Sr adatom on free-standing 1L 1H-MoTe2 with one top-face Te atom exchanged for O / r2SCAN+rVV10 (remark: not checked against measurements) / barrier to pass through the sheet from where it lands (from above): 3.72 eV / barrier to pass through the sheet from where it lands (from below): 2.11 eV
single Ta atom on freestanding monolayer 1H-MoSe2 with one Mo and three adjacent Se atoms removed from the upper face / RPBE on r2SCAN+rVV10 geometries (remark: not checked against measurements; a trap on the path costs more to leave; leaving the opening costs more) / barrier to pass through the sheet from where it lands (from above): 0.88 eV / barrier to pass through the sheet from where it lands (from below): 1.28 eV
one Sr atom on free-standing monolayer 1H-MoSe2 with two neighbouring empty Se columns / rev-vdW-DF2 on r2SCAN+rVV10 geometries (remark: not checked against measurements; leaving the opening costs more) / barrier to pass through the sheet from where it lands: 0.88 eV
one tin atom on an unsupported 1T-HfSe2 monolayer with two selenium vacancies, one on each side, at the closest possible distance / r2SCAN+rVV10 (remark: not checked against measurements; may not be converged; the empty opening is metastable; assumes that the spin changes freely; leaving the opening costs more) / barrier to pass through the sheet from where it lands: 0.26 eV / barrier to pass through the sheet from its deepest site: 0.41 eV